Compound	Symmetry	Case	Theory	Remark	Result
an adatom of F on free-standing monolayer GaTe	-	-	r2SCAN+rVV10	the same atoms are lower as another defect; not checked against measurements	binding energy of the free neutral atom to the sheet (positive if bound) 2.45 eV
monoclinic ZrO2	P21/c	Re on Zr's site, in its lowest form at each charge	DFT-r2SCAN	not checked against measurements	transition level above valence band (+2/+1) 1.46 eV; pressure coefficient of the transition level's height above the valence band (+2/+1) 1 meV/GPa; pressure coefficient of the transition level's depth below the conduction band (+2/+1) 0 meV/GPa
Si dangling bond (backed by two Si and one O) with P in place of the Si near the interface of Al2O3 on Si(001)	-	distance from interface 1 0.6 Å, within Si, upper (001) face adjoining Al$_{2}$O$_{3}$	DFT-HSE06	one site in one model; this method missed its lab check	isotropic P-31 hyperfine coupling of the atom with the most spin (charge state +1) 503.7 MHz
amorphous In-Ga-Zn oxide (In:Ga:Zn = 1:1:4)	-	O atom (bonded to 1 Ga and 3 Zn at 1.85 to 2.42 Å), defect-free, quenched sample 4	DFT-r2SCAN	such values missed their lab check; a learned potential made the glass	quadrupole coupling C_Q of ¹⁷O 2.62 MHz; field-gradient asymmetry η 0.30
bare Cu(111)	-	reaction nPrCOOH → C4H7O2* + H* (by O-H scission; nPrCOOH = butanoic acid), 0.88 nm² cell	optB88-vdW//r2SCAN+rVV10	r2SCAN+rVV10 missed its lab check on barriers	activation barrier (from the adsorbed state) 0.75 eV; transition-state energy (relative to the separated reactants) 0.06 eV
wurtzite AlN with Gd on 33.3% of the cation sites	-	(0001) film at +2% biaxial strain, one quasi-random Al32Gd16N48 cell	DFT (LDA)	the same calculation in r2SCAN+rVV10 missed its lab check	electromechanical coupling kt² 16.5 %
gaseous TaOCl	-	name: chlorooxotantalum	ωB97X-D3(BJ)	a ground state's spin is unsure; lacks the spin-orbit correction	harmonic wavenumber (mode 1 of 3 in ascending order) 168 cm-1; harmonic wavenumber (mode 2 of 3 in ascending order) 404 cm-1; harmonic wavenumber (mode 3 of 3 in ascending order) 1048 cm-1
aqueous-phase oxidation of GeH$_{2}$(SiH$_{3}$)-SiH$_{3}$ (a model cluster for SiGe) with H$_{2}$O$_{2}$ at the Ge-Si bond	-	3 additional explicit water molecules, 1 M etchant, single-step oxidation, alternative to the lowest pathway found	LC-ωPBE-D3(BJ)/SMD//B3LYP-D4	this method missed its lab check; ωB97M-V's barriers for Ge and SiGe are far above those from measured etch rates	Gibbs energy barrier at 25 °C (largest rise from the reactants or any minimum reached first) 161.7 kJ/mol
indium monoantimonide	-	Co substituting for In ($\mathrm{Co_{In}}$)	r2SCAN+rVV10	-	distance from the Co atom to its nearest neighbour, Sb (charge -1) 2.56 Å; displacement of the Co atom from the lattice site (charge -1) 0.10 Å
the reaction Mo(N(CH3)2)(NH2)* → Mo(HN(CH3)2)(NH)* on Mo/N-terminated β-Mo2N(001)	-	-	rev-vdW-DF2	-	N-H distance in the transition state (breaking bond) 1.30 Å; N-H distance in the transition state (forming bond) 1.35 Å; magnitude of the transition state's imaginary frequency (rigid slab) 1519 cm-1; net Bader charge on the adsorbate in the transition state -0.20 e; zero-point correction to the forward barrier -0.15 eV
regular Zn-O bond near the a-HfO$_{2}$/a-InGaZnO$_{4}$ interface	-	0.4 Å into the amorphous HfO2 from interface 1, total charge 0, reaction: among the atoms of Zn-O + HF, a step that breaks Ga-O, Ga-O, Zn-O, Zn-O, O-H, Hf-O and Hf-O and forms Zn-O, O-H and Hf-O	DFT-r2SCAN	one path at one site in one model; not checked against measurements	reaction energy (final less initial state) -0.17 eV
gaseous TiF4(CO)	-	name: carbonyltetrafluorotitanium	B2GP-PLYP-D3(BJ)//ωB97X-D3(BJ)	not checked against measurements; DFT may falsely share the charge between the ion's pieces	adiabatic ionization energy (the cation is in loosely held pieces) 12.32 eV
the gas-phase ion-pair formation e⁻ + SiH3(OMe) → SiH3⁻ + OCH3⁺ (rearranged) + e⁻	-	-	PBE0-D3(BJ)//ωB97X-D3(BJ)	not checked against measurements	thermochemical threshold energy at 0 K 10.45 eV
hafnium(IV) silicate	I4$_{1}$/amd	hafnium–oxygen divacancy ($\mathrm{V_{Hf}}$–$\mathrm{V_{O}}$), lowest-energy configuration for each charge state	DFT-HSE06	not checked against measurements	relaxation volume (charge -3, Fermi level at the valence band top) 9.0 Å³; relaxation volume (charge -3, Fermi level at the conduction band bottom) -2.9 Å³
oxygen-deficient antipolar Pbca HfO$_{2}$ with cation fractions of 6.25% Y and 3.12% Ti compensated by vacancies at 1.56% of the oxygen positions	-	unstressed, disorder represented by a single Hf$_{29}$Y$_{2}$TiO$_{63}$ quasirandom cell	HSE06 on r2SCAN+rVV10 geometries	not checked against measurements	energy relative to the polar Pca21 phase -11.2 meV per formula unit
gaseous AlH2(SMe)⁺	-	doublet, cation of: dihydrido(methanethiolato)aluminium	ωB97X-D3(BJ)	-	Al-H distance (center to ligand) 1.553 Å; Al-S distance 2.382 Å; H-Al-H angle 143 degrees; smallest H-Al-S angle 108 degrees; largest H-Al-S angle 109 degrees